First-principles data

Task: estimate the HSE06 result for a (100) slab of orthorhombic Ga₂BaSi₂ (Cmcm, #63) (4.3 Å film).
Answer: work function 3.18 eV

Task: estimate the HSEsol result for a (100) slab of tetragonal Al₂Zn₂Mg (I4/mmm, #139) (11.6 Å film) (remark: doubtful).
Answer: density of states within about 0.2 eV of the Fermi level 0.332 states/eV per atom

Task: estimate the HISS result for a (010) slab of orthorhombic Hg₂MgS₃ (Imm2, #44) (18.4 Å film).
Answer: ionization energy 6.97 eV

Task: estimate the r2SCAN result for a neutral Al vacancy (12-fold site) in Ti6Ni7Al16 (Fm-3m) (29-atom cell, from the pure elements).
Answer: formation energy 2.51 eV

Q: What does PET-MAD-S 1.6 (machine-learned potential) give for TiPdSi (P-62m)?
A: The elastic constant C44 is 98.13 GPa, the highest zone-centre vibration of the computed cell is 385.6 cm⁻¹, the Poisson's ratio (Hill average) is 0.290, the longitudinal speed of sound in a polycrystal is 6.397 km/s, the transverse speed of sound in a polycrystal is 3.481 km/s and the elastic Debye temperature is 471.7 K.

Q: What does PBEsol give for a (001) slab of tetragonal TlKCl₄ (I4₁/a, #88) (7.5 Å film)?
A: The ionization energy is 7.66 eV.

Task: estimate the HISS result for a (101̄0) slab of trigonal Zr₃Sc₂N₄ (P3̄m1, #164) (11.1 Å film).
Answer: work function 3.50 eV

Task: estimate the PBEsol result for Ca2HfPbO6 (P21/c) (remark: without LO-TO splitting).
Answer: highest zone-center phonon frequency 696 cm-1

Q: What does MACE-MPA-0 (machine-learned potential) give for Mg4Pt2AgPd5 (C2/m)?
A: The bulk modulus is 111 GPa.

Task: estimate the r2SCAN result for a neutral Cd vacancy (next to 3 O and 1 S) in Cd2OS (P3m1) (36-atom cell).
Answer: mean outward shift of the defect site's first shell of neighbours 0.366 Å and largest shift of a host atom 0.567 Å

Q: What does r2SCAN+D3(BJ) give for Zr substituting for Bi (6-fold site) in laitakarite (Bi4Se3) (R-3m) (1 in 16)?
A: The lattice constant a is 4.274 Å, the lattice constant c is 40.45 Å, the mean distance from the doped site to its 6 nearest neighbours is 2.748 Å and the change in volume per atom is -0.422 %.

Q: What does r2SCAN give for neutral interstitial W (Wᵢ) in monoclinic MoW₃S₇Se (Pm, #6) (24-atom cell) (remark: doubtful: the moment doesn't fit the electron count, so bands are partly filled on this k-mesh)?
A: The calculated gap between filled and empty levels is 0.000 eV.